| compound | space group | theory | electrons per atom (filled shells, Cu 3d) | band centre from the valence band top (filled shells, Cu 3d) [eV] | electrons per atom (filled shells, Ni 3d) | band centre from the valence band top (filled shells, Ni 3d) [eV] | electrons per atom (filled shells, P 3p) | band centre from the valence band top (filled shells, P 3p) [eV] |
|---|---|---|---|---|---|---|---|---|
| CuNiP2O7 | C2 | r2SCAN+U | 9.2 | -3.39 | 8.2 | -2.15 | 1.1 | -5.85 |